Calculated properties

Q: What does PBEsol give for the Ruddlesden-Popper Sr3Fe2O6(101) surface (11.2 Å film) (remark: not the ground state)?
A: The density of states within about 0.2 eV of the Fermi level is 0.346 states/eV per atom, the spin polarisation near the Fermi level is -65.78 % and the largest spin moment on one atom is 3.435 μB.

Task: estimate the PBEsol result for a film, in (11-20) orientation, of Pt2NiAg (about 8 Å thick, with Au for the outermost Ag).
Answer: density of states within about 0.2 eV of the Fermi level 1.383 states/eV per atom, spin polarisation near the Fermi level -52.41 % and largest spin moment on one atom 0.934 μB

Task: estimate the PBEsol result for the tetragonal FeCoPt(100) surface (I4mm, tetragonal) (6.7 Å film).
Answer: density of states within about 0.2 eV of the Fermi level 0.956 states/eV per atom, spin polarisation near the Fermi level -53.55 % and largest spin moment on one atom 2.935 μB

Task: estimate the r2SCAN result for the AlB2-type ScB2(10-11) surface (4.3 Å film).
Answer: density of states within about 0.2 eV of the Fermi level 0.567 states/eV per atom

Task: estimate the HSE06 result for the tetragonal TiPd4(001) surface (I4/m, tetragonal) (5.8 Å film).
Answer: density of states within about 0.2 eV of the Fermi level 0.327 states/eV per atom

Task: estimate the HSEsol result for the hexagonal UHg2(10-10) surface (P6/mmm, hexagonal) (8.8 Å film).
Answer: density of states within about 0.2 eV of the Fermi level 0.546 states/eV per atom, spin polarisation near the Fermi level -4.09 % and largest spin moment on one atom 2.769 μB

Q: What does r2SCAN give for the orthorhombic NbCoAl(010) surface (Pnma, orthorhombic) (7.7 Å film)?
A: The density of states within about 0.2 eV of the Fermi level is 0.674 states/eV per atom.

Q: What does PBEsol give for the trigonal YHf2N3(11-20) surface (P-3m1, trigonal) (6.5 Å film)?
A: The density of states within about 0.2 eV of the Fermi level is 0.534 states/eV per atom.

Q: What does r2SCAN give for tetragonal BaCaZn (P4/nmm, tetragonal)?
A: The density of states within about 0.2 eV of the Fermi level is 0.913 states/eV per atom.

Q: What does r2SCAN give for the tetragonal V8Al(110) surface (I4/mmm, tetragonal) (12.6 Å film)?
A: The density of states within about 0.2 eV of the Fermi level is 1.414 states/eV per atom.

Task: estimate the vdW-DF3-opt1 result for the monoclinic La2PdGe2(010) surface (C2/m, monoclinic) (4.4 Å film).
Answer: density of states within about 0.2 eV of the Fermi level 0.652 states/eV per atom

Q: What does PBEsol give for tetragonal BaLaFeO4 (I4mm, tetragonal)?
A: The density of states within about 0.2 eV of the Fermi level is 0.303 states/eV per atom, the spin polarisation near the Fermi level is -71.00 % and the largest spin moment on one atom is 2.782 μB.

Task: estimate the r2SCAN result for the (100) surface of BaZnAlSi2 (I-4m2) (4.4 Å film).
Answer: density of states within about 0.2 eV of the Fermi level 0.773 states/eV per atom

Q: What does HSE06 give for the (11-20) surface of Nb4NiInC2 (P-6m2) (6.2 Å film)?
A: The density of states within about 0.2 eV of the Fermi level is 0.426 states/eV per atom.

Task: estimate the HSE12 result for the orthorhombic HfPd6Zn5(010) surface (Cmmm, orthorhombic) (18.1 Å film).
Answer: density of states within about 0.2 eV of the Fermi level 0.314 states/eV per atom

Task: estimate the PBEsol result for a film, in (001) orientation, of LaZn2In (about 8 Å thick (on the ordered crystal's own axes), with Sn for the outermost In).
Answer: density of states within about 0.2 eV of the Fermi level 0.339 states/eV per atom

Q: What does vdW-DF3-opt1 give for a (001) film of Mo2Pd3 (about 10 Å thick ({100} on the underlying cubic axes))?
A: The density of states within about 0.2 eV of the Fermi level is 0.862 states/eV per atom.

Task: estimate the HSE06 result for the (001) surface of VW2 (I4/mmm) (4.6 Å film).
Answer: density of states within about 0.2 eV of the Fermi level 0.796 states/eV per atom

Q: What does rev-vdW-DF2 give for rhombohedral CaCu2Al (R3m, rhombohedral)?
A: The density of states within about 0.2 eV of the Fermi level is 0.493 states/eV per atom and the mean Fermi velocity is 6.075 10⁵ m/s.

Q: What does HSE06 give for the orthorhombic Y6Rh5Pd(010) surface (Cmmm, orthorhombic) (21.5 Å film)?
A: The density of states within about 0.2 eV of the Fermi level is 0.467 states/eV per atom.

Task: estimate the HSE06 result for the monoclinic Sc6SeS5(010) surface (C2/m, monoclinic) (11.0 Å film).
Answer: density of states within about 0.2 eV of the Fermi level 0.269 states/eV per atom

Q: What does r2SCAN+SOC give for the orthorhombic Pd2B(001) surface (Pnnm, orthorhombic) (7.8 Å film)?
A: The density of states within about 0.2 eV of the Fermi level is 0.406 states/eV per atom.

Task: estimate the r2SCAN result for the (100) surface of BaAu3Ge (I4mm) (11.9 Å film).
Answer: density of states within about 0.2 eV of the Fermi level 0.385 states/eV per atom

Task: estimate the vdW-DF3-opt1 result for the (110) surface of Sc5ZrIn4 (P4/mmm) (4.6 Å film).
Answer: density of states within about 0.2 eV of the Fermi level 1.274 states/eV per atom

Q: What does BLYP give for TaNb2Mo3 (Cmmm)?
A: The density of states within about 0.2 eV of the Fermi level is 0.648 states/eV per atom.

Q: What does HSE06 give for the tetragonal AgSn4Sb5(001) surface (I4/mmm, tetragonal) (15.0 Å film)?
A: The density of states within about 0.2 eV of the Fermi level is 0.364 states/eV per atom.

Q: What does HSE06 give for the monoclinic Sr2PtI(001) surface (P21/m, monoclinic) (9.0 Å film)?
A: The density of states within about 0.2 eV of the Fermi level is 0.277 states/eV per atom.

Task: estimate the rVV10 result for a sheet of NbWS3Se (P21/m) (1 layer).
Answer: density of states within about 0.2 eV of the Fermi level 0.470 states/eV per atom

Task: estimate the PBEsol result for the (100) surface of V2WSi2 (P4/mbm) (12.9 Å film).
Answer: density of states within about 0.2 eV of the Fermi level 0.742 states/eV per atom

Task: estimate the PBEsol result for a film, in (110) orientation, of Rh5Ni (about 8 Å thick ({100} on the underlying cubic axes), with Pd for the outermost Ni).
Answer: density of states within about 0.2 eV of the Fermi level 1.941 states/eV per atom

Q: What does HSEsol give for the (110) surface of Ta4NbMo5 (P4/mmm) (6.8 Å film) (remark: doubtful)?
A: The density of states within about 0.2 eV of the Fermi level is 0.799 states/eV per atom.

Q: What does vdW-DF2 give for the tetragonal IrNi5Zn4(101) surface (P4/mmm, tetragonal) (10.4 Å film)?
A: The density of states within about 0.2 eV of the Fermi level is 0.757 states/eV per atom.